Computed values

HSE06 ΔSCF on r2SCAN+rVV10 geometries gives a surface Si atom (bonded to 3 N, and to O of the adsorbate; 0.3 Å below the adsorbate-free surface's top heavy atom) beside intact adsorbed H2O2 on bare (0001)-oriented β-Si3N4 surface (adsorbed at an areal density of 0.67/nm²) (remark: its lab check passed, but had no case like this; the surface is metastable, as it has a lower form; at best metastable, as a reacted form is lower) a Si 2p3/2 core ionization energy (relative to the vacuum level of the surface with no adsorbate, calibrated using one experimental peak) of 107.36 eV and a Si 2p3/2 binding energy shift relative to the substrate peak of 0.55 eV.